G0W0@ωB97X-D3(BJ)//ωB97X-D3(BJ) predicts that gaseous Ti(SiH3)(NMe2)3 (name: tris(dimethylamido)(silyl)titanium) (remark: not checked against measurements) has a binding energy of occupied level 1 (counted from the highest, with levels of like energy grouped) of 8.1 eV, a binding energy of occupied level 2 (counted from the highest, with levels of like energy grouped) of 8.6 eV, a binding energy of occupied level 3 (counted from the highest, with levels of like energy grouped) of 11.2 eV, a binding energy of occupied level 4 (counted from the highest, with levels of like energy grouped) of 11.3 eV, a binding energy of occupied level 5 (counted from the highest, with levels of like energy grouped) of 11.3 eV and a binding energy of occupied level 6 (counted from the highest, with levels of like energy grouped) of 13.2 eV.
G0W0@ωB97X-D3(BJ)//ωB97X-D3(BJ) gives gaseous TePh2 (name: diphenyltellurium) a binding energy of occupied level 1 (counted from the highest, with levels of like energy grouped) of 7.4 eV.
G0W0@ωB97X-D3(BJ)//ωB97X-D3(BJ) predicts that gaseous HfF(NH3) (name: amminefluorohafnium) (remark: not checked against measurements) has a binding energy of occupied level 1 (counted from the highest, with levels of like energy grouped) of 5.5 eV, a binding energy of occupied level 2 (counted from the highest, with levels of like energy grouped) of 5.9 eV, a binding energy of occupied level 3 (counted from the highest, with levels of like energy grouped) of 6.6 eV, a binding energy of occupied level 4 (counted from the highest, with levels of like energy grouped) of 13.5 eV, a binding energy of occupied level 5 (counted from the highest, with levels of like energy grouped) of 15.0 eV and a binding energy of occupied level 6 (counted from the highest, with levels of like energy grouped) of 18.9 eV.
G0W0@ωB97X-D3(BJ)//ωB97X-D3(BJ) predicts that gaseous InMe2(hfac) (name: (hexafluoroacetylacetonato)dimethylindium) has a binding energy of occupied level 1 (counted from the highest, with levels of like energy grouped) of 9.6 eV.
G0W0@ωB97X-D3(BJ)//ωB97X-D3(BJ) gives gaseous Pt(PF3)3 (name: tris(trifluorophosphine)platinum) (remark: not checked against measurements) a binding energy of occupied level 1 (counted from the highest, with levels of like energy grouped) of 9.5 eV, a binding energy of occupied level 2 (counted from the highest, with levels of like energy grouped) of 10.0 eV, a binding energy of occupied level 3 (counted from the highest, with levels of like energy grouped) of 10.9 eV, a binding energy of occupied level 4 (counted from the highest, with levels of like energy grouped) of 14.2 eV, a binding energy of occupied level 5 (counted from the highest, with levels of like energy grouped) of 15.2 eV and a binding energy of occupied level 6 (counted from the highest, with levels of like energy grouped) of 16.0 eV.
G0W0@ωB97X-D3(BJ)//ωB97X-D3(BJ) gives gaseous AlBrI (name: bromoiodoaluminium) (remark: not checked against measurements) a binding energy of occupied level 1 (counted from the highest, with levels of like energy grouped) of 8.5 eV, a binding energy of occupied level 2 (counted from the highest, with levels of like energy grouped) of 10.2 eV, a binding energy of occupied level 3 (counted from the highest, with levels of like energy grouped) of 10.4 eV, a binding energy of occupied level 4 (counted from the highest, with levels of like energy grouped) of 11.3 eV, a binding energy of occupied level 5 (counted from the highest, with levels of like energy grouped) of 11.5 eV and a binding energy of occupied level 6 (counted from the highest, with levels of like energy grouped) of 11.7 eV.
G0W0@ωB97X-D3(BJ)//ωB97X-D3(BJ) predicts that gaseous Hf(EtCp)(NMe2) (name: (dimethylamido)(ethylcyclopentadienyl)hafnium) (remark: not checked against measurements; spin-contaminated) has a binding energy of occupied level 1 (counted from the highest, with levels of like energy grouped) of 5.8 eV, a binding energy of occupied level 2 (counted from the highest, with levels of like energy grouped) of 8.0 eV, a binding energy of occupied level 3 (counted from the highest, with levels of like energy grouped) of 8.8 eV, a binding energy of occupied level 4 (counted from the highest, with levels of like energy grouped) of 9.1 eV, a binding energy of occupied level 5 (counted from the highest, with levels of like energy grouped) of 10.8 eV and a binding energy of occupied level 6 (counted from the highest, with levels of like energy grouped) of 12.3 eV.
G0W0@ωB97X-D3(BJ)//ωB97X-D3(BJ) gives gaseous TaO2(OH) (name: hydroxodioxotantalum) (remark: not checked against measurements) a binding energy of occupied level 1 (counted from the highest, with levels of like energy grouped) of 10.4 eV, a binding energy of occupied level 2 (counted from the highest, with levels of like energy grouped) of 11.3 eV, a binding energy of occupied level 3 (counted from the highest, with levels of like energy grouped) of 11.6 eV, a binding energy of occupied level 4 (counted from the highest, with levels of like energy grouped) of 11.9 eV, a binding energy of occupied level 5 (counted from the highest, with levels of like energy grouped) of 12.5 eV and a binding energy of occupied level 6 (counted from the highest, with levels of like energy grouped) of 12.9 eV.
G0W0@ωB97X-D3(BJ)//ωB97X-D3(BJ) predicts that gaseous MnCl(CO)5 (name: pentacarbonylchloromanganese) (remark: not checked against measurements) has a binding energy of occupied level 1 (counted from the highest, with levels of like energy grouped) of 9.0 eV, a binding energy of occupied level 2 (counted from the highest, with levels of like energy grouped) of 9.4 eV, a binding energy of occupied level 3 (counted from the highest, with levels of like energy grouped) of 10.3 eV, a binding energy of occupied level 4 (counted from the highest, with levels of like energy grouped) of 11.0 eV, a binding energy of occupied level 5 (counted from the highest, with levels of like energy grouped) of 15.0 eV and a binding energy of occupied level 6 (counted from the highest, with levels of like energy grouped) of 15.3 eV.
G0W0@ωB97X-D3(BJ)//ωB97X-D3(BJ) gives gaseous Ca(O2CH) (name: (formato)calcium) (remark: not checked against measurements) a binding energy of occupied level 1 (counted from the highest, with levels of like energy grouped) of 5.8 eV, a binding energy of occupied level 2 (counted from the highest, with levels of like energy grouped) of 11.4 eV, a binding energy of occupied level 3 (counted from the highest, with levels of like energy grouped) of 11.8 eV, a binding energy of occupied level 4 (counted from the highest, with levels of like energy grouped) of 15.2 eV, a binding energy of occupied level 5 (counted from the highest, with levels of like energy grouped) of 16.0 eV and a binding energy of occupied level 6 (counted from the highest, with levels of like energy grouped) of 16.8 eV.
G0W0@ωB97X-D3(BJ)//ωB97X-D3(BJ) predicts that gaseous Ag(CO) (name: carbonylsilver) (remark: not checked against measurements) has a binding energy of occupied level 1 (counted from the highest, with levels of like energy grouped) of 6.8 eV, a binding energy of occupied level 2 (counted from the highest, with levels of like energy grouped) of 11.7 eV, a binding energy of occupied level 3 (counted from the highest, with levels of like energy grouped) of 12.0 eV, a binding energy of occupied level 4 (counted from the highest, with levels of like energy grouped) of 14.3 eV, a binding energy of occupied level 5 (counted from the highest, with levels of like energy grouped) of 16.8 eV and a binding energy of occupied level 6 (counted from the highest, with levels of like energy grouped) of 19.7 eV.
G0W0@ωB97X-D3(BJ)//ωB97X-D3(BJ) gives gaseous B(CF3)Cl2 (name: dichloro(trifluoromethyl)borane) a binding energy of occupied level 1 (counted from the highest, with levels of like energy grouped) of 12.6 eV, a binding energy of occupied level 2 (counted from the highest, with levels of like energy grouped) of 12.6 eV, a binding energy of occupied level 3 (counted from the highest, with levels of like energy grouped) of 12.9 eV, a binding energy of occupied level 4 (counted from the highest, with levels of like energy grouped) of 14.2 eV, a binding energy of occupied level 5 (counted from the highest, with levels of like energy grouped) of 14.7 eV and a binding energy of occupied level 6 (counted from the highest, with levels of like energy grouped) of 15.4 eV.